LDA gives orthorhombic Mo2TaBC [Pmc21, #26] (remark: doubtful: it includes the strain energy of another functional's geometry) an alloy formation enthalpy from the P4/mbm parent compounds TaMo2B2 and TaMo2C2 of 50.84 meV atom⁻¹. rev-vdW-DF2 predicts that orthorhombic Mo4Ta2B3C [Amm2, #38] (remark: doubtful: it includes the strain energy of another functional's geometry) has an alloy formation enthalpy from the P4/mbm parent compounds TaMo2B2 and TaMo2C2 of 43.57 meV atom⁻¹.